First-principles data

- β-phase Si₃N₄(0001) covered by 6.0 OH and 6.0 NH per nm², reaction O-H* + Ru(EtCp)2 → O-Ru(EtCp)* + EtCpH (Ru(EtCp)2 = bis(ethylcyclopentadienyl)ruthenium) at a full inhibitor layer of (dimethylamino)trimethylsilane (bound by SiMe3(NMe2) + H* → SiC3H9* + C2H7N; 2.0 per nm²), 10 Pa gas pressure, 1.50 nm² cell: transition-state theory on rev-vdW-DF2//r²SCAN+rVV10 (remark: not checked against measurements; an unconfirmed saddle; the slab has a lower form; with estimated vibrations) Arrhenius activation energy for reaction from the adsorbed state (250 °C) 3.43 eV, base-10 logarithm of the unimolecular rate constant from the adsorbed state in s⁻¹ at 250 °C -19.9, decadic logarithm of the reverse reaction rate constant, k in s⁻¹, at 250 °C 11.5, decadic logarithm of the reaction probability per incident molecule at 250 °C -33.8
- clean TiN(100), reaction MoOCl4 → MoOCl3* + Cl* at a full inhibitor layer of pyridine (bound by pyridine → C5H4N* + ½ H2; 4.5 per nm²), 10 Pa gas pressure, 1.78 nm² cell: transition-state theory on optB88-vdW//r²SCAN+rVV10 (remark: not checked against measurements; each molecule is taken to wait as the bound ion; its electronic state is in doubt; the adsorbed precursor is ionized, so this holds only at about one per cell; with estimated vibrations) Arrhenius activation energy for reaction from the adsorbed state (400 °C) 0.90 eV, base-10 logarithm of the unimolecular rate constant from the adsorbed state in s⁻¹ at 400 °C 4.2, log10 of the one-way (forward) rate per site in s⁻¹ at 400 °C, with no reverse reaction 3.8
- methyl-terminated amorphous SiO₂ with residual OH (2.8 Si-CH₃ and 1.4 OH per nm²), a model of SiOCH, reaction O-[C3H9Si]* + TaCl5 → O-TaCl4* + [C3H9Si]Cl at a full inhibitor layer of (dimethylamino)trimethylsilane (bound by SiMe3(NMe2) + H* → SiC3H9* + C2H7N; 0.7 per nm²), 10 Pa gas pressure, 1.45 nm² cell: transition-state theory on ωB97M-V//r²SCAN+rVV10 (remark: not checked against measurements; one patch of a glass that a learned potential made; the slab may have a lower form; with estimated vibrations) Arrhenius activation energy for reaction from the adsorbed state (400 °C) 1.50 eV, base-10 logarithm of the unimolecular rate constant from the adsorbed state in s⁻¹ at 400 °C 0.9, decadic logarithm of the reverse reaction rate constant, k in s⁻¹, at 400 °C -1.1, decadic logarithm of the reaction probability per incident molecule at 400 °C -12.4
- bare W(110) surface, reaction Mo(cht)(CO)3 → C10H7MoO3* + H* (by C-H scission; Mo(cht)(CO)3 = tricarbonyl(cycloheptatriene)molybdenum), 10 Pa gas pressure, 1.13 nm² cell: transition-state theory on rev-vdW-DF2//r²SCAN+rVV10 (remark: this method missed its lab check on sticking probabilities; the adsorbed molecule has a nearly broken bond) Arrhenius activation energy for reaction from the adsorbed state (250 °C) 0.37 eV, base-10 logarithm of the unimolecular rate constant from the adsorbed state in s⁻¹ at 250 °C 9.3
- bare Ru(0001) surface, reaction Ti(NMe2)4 → C8H23N4Ti* + H* (by C-H scission; Ti(NMe2)4 = tetrakis(dimethylamido)titanium) at a full inhibitor layer of acetic acid (bound by AcOH → C2H3O2* + ½ H2; 7.6 per nm²), less one molecule per cell,, 10 Pa gas pressure, 1.57 nm² cell: transition-state theory on optB88-vdW//r²SCAN+rVV10 (remark: not checked against measurements; with estimated vibrations) Arrhenius activation energy for reaction from the adsorbed state (250 °C) 1.19 eV, base-10 logarithm of the unimolecular rate constant from the adsorbed state in s⁻¹ at 250 °C -3.3, decadic logarithm of the reaction probability per incident molecule at 250 °C -16.0
- amorphous TiO2 with 4.1 OH per nm², reaction C6H6N* + H2O → aniline + OH* at a full inhibitor layer of aniline (bound by aniline + OH* → C6H6N* + H2O; 2.7 per nm²), 1.46 nm² cell, gas at 10 Pa: transition-state theory on HSE06-D3(BJ)//r²SCAN+rVV10 (remark: r2SCAN+rVV10 missed its lab check on layers' densities and losses; a lower path may exist; one patch of a glass that a learned potential made) Arrhenius activation energy for reaction from the adsorbed state (250 °C) 0.45 eV, base-10 logarithm of the unimolecular rate constant from the adsorbed state in s⁻¹ at 250 °C 8.2, decadic logarithm of the reverse reaction rate constant, k in s⁻¹, at 250 °C 5.2, decadic logarithm of the reaction probability per incident molecule at 250 °C -3.0
- amorphous Al₂O₃ with 7.2 OH/nm², reaction O-H* + HfCl4 → O-HfCl3* + HCl at a full inhibitor layer of aniline (bound by aniline + OH* → C6H6N* + H2O; 4.5 per nm²), less one molecule per cell,, 10 Pa gas pressure, 1.11 nm² cell: transition-state theory on rev-vdW-DF2//r²SCAN+rVV10 (remark: not checked against measurements; a higher saddle may lie on the way; from a constrained structure, not a true saddle; one patch of a glass that a learned potential made; the slab has a lower form; with estimated vibrations) Arrhenius activation energy for reaction from the adsorbed state (250 °C) 0.95 eV, base-10 logarithm of the unimolecular rate constant from the adsorbed state in s⁻¹ at 250 °C 4.0, decadic logarithm of the reaction probability per incident molecule at 250 °C -3.2
- amorphous HfO₂ with 6.7 OH/nm², reaction C6H6N* + H2 → aniline + H* at a full inhibitor layer of aniline (bound by aniline + OH* → C6H6N* + H2O; 4.2 per nm²), 10 Pa gas pressure, 1.19 nm² cell: transition-state theory on ωB97M-V//r²SCAN+rVV10 (remark: r2SCAN+rVV10 missed its lab check on layers' densities and losses; a lower path may exist; one patch of a glass that a learned potential made) Arrhenius activation energy for reaction from the adsorbed state (250 °C) 1.10 eV, base-10 logarithm of the unimolecular rate constant from the adsorbed state in s⁻¹ at 250 °C 1.1, decadic logarithm of the reverse reaction rate constant, k in s⁻¹, at 250 °C 11.3, decadic logarithm of the reaction probability per incident molecule at 250 °C -13.3
- bare Cu(111) surface, reaction Hf(NEtMe)4 → C12H31HfN4* + H* (by C-H scission; Hf(NEtMe)4 = tetrakis(ethylmethylamido)hafnium) at a full inhibitor layer of 3-hexyne (bound by hexyne → C6H9* + ½ H2; 2.7 per nm²), 10 Pa gas pressure, 1.48 nm² cell: transition-state theory on rev-vdW-DF2//r²SCAN+rVV10 (remark: not checked against measurements; an unconfirmed saddle; the inhibitors move aside, over an unknown barrier; with estimated vibrations) Arrhenius activation energy for reaction from the adsorbed state (250 °C) 1.45 eV, base-10 logarithm of the unimolecular rate constant from the adsorbed state in s⁻¹ at 250 °C -1.5, decadic logarithm of the reaction probability per incident molecule at 250 °C -16.6
- amorphous InGaZnO4 with 6.9 OH per nm², reaction [C6H6N]* + HfCl4 → Cl* + [C6H6N]HfCl3 at a full inhibitor layer of aniline (bound by aniline + OH* → C6H6N* + H2O; 4.3 per nm²), 1.16 nm² cell, gas at 10 Pa: transition-state theory on HSE06-D3(BJ)//r²SCAN+rVV10 (remark: not checked against measurements; one patch of a glass that a learned potential made; the slab has a lower form; with estimated vibrations) Arrhenius activation energy for reaction from the adsorbed state (250 °C) 1.28 eV, base-10 logarithm of the unimolecular rate constant from the adsorbed state in s⁻¹ at 250 °C -0.8, decadic logarithm of the reverse reaction rate constant, k in s⁻¹, at 250 °C 10.1, decadic logarithm of the reaction probability per incident molecule at 250 °C -11.9
- bare Mo(110) surface, reaction MoOCl4 → MoOCl4* (between the inhibitors) at a full inhibitor layer of butanal (bound by butanal → C4H7O* + ½ H2; 5.9 per nm²), less one molecule per cell,, 10 Pa gas pressure, 1.54 nm² cell: transition-state theory on r²SCAN+rVV10 (remark: not checked against measurements; from a constrained structure, not a true saddle; the adsorbed precursor is ionized, so this holds only at about one per cell; the top may be a constrained point on the way into the layer; with estimated vibrations) Arrhenius activation energy for reaction from the adsorbed state (400 °C) 0.70 eV, log10 of the frequency factor for reaction of the adsorbed molecule in s⁻¹ at 400 °C 12.6, base-10 logarithm of the unimolecular rate constant from the adsorbed state in s⁻¹ at 400 °C 7.4, log10 of the one-way (forward) rate per site in s⁻¹ at 400 °C, with no reverse reaction 4.1
- amorphous Ta2O5 with 4.7 OH per nm², reaction O-H* + MoO2Cl2 → O-MoO2Cl* + HCl at a full inhibitor layer of trimethoxy(propyl)silane (bound by Si(nPr)(OMe)3 + H* → SiC5H13O2* + CH4O; 1.6 per nm²), 1.27 nm² cell, gas at 10 Pa: transition-state theory on rev-vdW-DF2//r²SCAN+rVV10 (remark: not checked against measurements; one patch of a glass that a learned potential made; the slab has a lower form; with estimated vibrations) Arrhenius activation energy for reaction from the adsorbed state (400 °C) 0.66 eV, base-10 logarithm of the unimolecular rate constant from the adsorbed state in s⁻¹ at 400 °C 8.3, decadic logarithm of the reverse reaction rate constant, k in s⁻¹, at 400 °C 10.3, decadic logarithm of the reaction probability per incident molecule at 400 °C -3.8